DFT results

compound & symmetry & case & functional & largest shift of a host atom [Å] \\
\hline
AlB3P4 & P-43m & neutral P interstitial, 32-atom cell & PBEsol & 1.653 \\
Ag$_{9}$InSnSb & No. 99 & neutral interstitial B atom, 24-atom host supercell & PBE & 0.261 \\
In$_{2}$GaSbAs$_{2}$ & No. 156 & neutral As self-interstitial, 36-atom host supercell & r2SCAN & 0.945 \\
In$_{2}$GaAlO$_{6}$ & No. 187 & neutral interstitial Cu atom, 30-atom host supercell & PBEsol & 1.157 \\
orthorhombic barium silicide & - & neutral Si self-interstitial, 24-atom host supercell & PBE & 0.718 \\
wurtzite gallium mononitride & - & neutral interstitial Cu atom, 36-atom host supercell & PBE & 0.140 \\
L10 VIr & P4/mmm & neutral B interstitial, under +0.75% of biaxial strain in the (001) plane, 32-atom cell & PBEsol & 0.361 \\
Hf$_{8}$C$_{5}$ & No. 166 & neutral interstitial H atom, 26-atom host supercell & r2SCAN & 0.020 \\
hcp yttrium & No. 194 & neutral interstitial H atom, 36-atom host supercell & r2SCAN & 0.147 \\
PtNi$_{3}$Ge$_{2}$Si$_{2}$ & No. 6 & neutral Pt self-interstitial, 32-atom host supercell & PBE & 2.457 \\
Ga$_{3}$AlO$_{6}$ & No. 146 & neutral O self-interstitial, 40-atom host supercell & PBEsol & 0.719 \\
Ga$_{2}$Al$_{3}$As$_{5}$ & No. 8 & neutral interstitial F atom, 30-atom host supercell & r2SCAN & 0.419 \\